| compound | symmetry | system | measured | theory | calculated smallest valence-to-conduction band gap at the same k-point [eV] |
|---|---|---|---|---|---|
| zinc-blende CdS | F-43m | +1.5% strain applied along the [001] axis | unstrained CdS (zincblende, F-43m): band gap = 2.4 eV (300 K, direct) | PBEsol+D3(BJ) | 1.234 |
| Zn2HfGeO6 | R3 | lattice fixed to that of Zn2HfSnO6 | - | PBEsol | 2.642 |